rev-vdW-DF2 run on Ca4SbAsO (space group I4mm, #107) finished: ΔE_f = -1.8 eV/atom
r2SCAN run on Ta4FeGe (space group P4/nbm) finished: ΔE_f = -0.3 eV/atom
r2SCAN run on Zn2Sm (space group Imma, #74) finished: ΔE_f = -0.4 eV/atom
r2SCAN run on L10 MnIr (space group P4/mmm) finished: ΔE_f = -0.5 eV/atom
r2SCAN run on MgNiGa4 (space group Cmcm) finished: ΔE_f = -0.2 eV/atom
r2SCAN run on TmMoO4Cl (space group C2/m) finished: ΔE_f = -2.8 eV/atom
r2SCAN run on VZrP (space group Pnma, #62) finished: ΔE_f = -1.2 eV/atom
r2SCAN run on SrGa2O4 (strontium gallate) (space group P2_1/m, #11) finished: ΔE_f = -2.4 eV/atom
r²SCAN+rVV10 run on Sn4SiSe6 (space group Cc, #9) finished: ΔE_f = -0.4 eV/atom
r2SCAN run on Zn8Cu4Y (space group I4/mmm, #139) finished: ΔE_f = -0.2 eV/atom
r2SCAN run on Hf5C4O (space group C2/m, #12) finished: ΔE_f = -1.5 eV/atom
r2SCAN run on PdRu3Nd2 (space group R-3m, #166) finished: ΔE_f = -0.3 eV/atom
r2SCAN run on Os3Mo (space group P6_3/mmc, #194) finished: ΔE_f = -0.1 eV/atom
r2SCAN run on TiTe (space group Pnma) finished: ΔE_f = -0.8 eV/atom
r2SCAN run on In2Ti5Sb (space group I4/mmm, #139) finished: ΔE_f = -0.3 eV/atom
r²SCAN+rVV10 run on CrSeCl (space group Pmmn, #59) finished: ΔE_f = -1.2 eV/atom
r2SCAN run on Pd2Si (dipalladium silicide) (space group I4/mmm, #139) finished: ΔE_f = -0.6 eV/atom [experimental value: Pd2Si (P-62m): formation enthalpy = -240 kJ/mol, or -0.828 eV/atom (298 K)]
r2SCAN run on YLaTe3 (space group Pnma, #62) finished: ΔE_f = -1.8 eV/atom
r²SCAN+U run on Li3Hf2V3O10 (space group P-1) finished: ΔE_f = -2.8 eV/atom
r²SCAN+U run on V5Sr3O12 (space group Ia-3d, #230) finished: ΔE_f = -2.8 eV/atom
r2SCAN run on Al8Fe4Th (space group I4/mmm, #139) finished: ΔE_f = -0.4 eV/atom
r2SCAN run on AuRhPr2 (space group P2_1/m, #11) finished: ΔE_f = -0.8 eV/atom
HSE06+D3 run on InTe (space group I4/mcm) finished: ΔE_f = -0.3 eV/atom [experimental value: formation enthalpy = -17.2 kcal/mol (298 K)]
r2SCAN run on pyrochlore manganese pyroantimonate finished: ΔE_f = -1.7 eV/atom
B3LYP run on c-boron monoarsenide finished: ΔE_f = 0.0 eV/atom
r2SCAN run on Dy2O2(SO4) (dysprosium oxysulfate) (space group C2/c, #15) finished: ΔE_f = -3.0 eV/atom
r2SCAN run on FeY2C2 (space group Pnma, #62) finished: ΔE_f = -0.3 eV/atom
r²SCAN+rVV10 run on Bi2Sc2BaO (space group P4/mmm, #123) finished: ΔE_f = -1.8 eV/atom
r2SCAN run on Au2As2P (space group C2/m, #12) finished: ΔE_f = 0.0 eV/atom
r2SCAN run on rhombohedral neodymium aluminum oxide finished: ΔE_f = -3.6 eV/atom [experimental value: formation enthalpy = -1794.1 kJ/mol (perovskite, 298 K)]
r²SCAN+U run on YCr2SbO8 (space group P21) finished: ΔE_f = -2.2 eV/atom
r²SCAN0 run on rock salt calcia (space group Fm-3m, #225) finished: ΔE_f = -3.2 eV/atom [experimental value: formation enthalpy = -635.09 kJ/mol]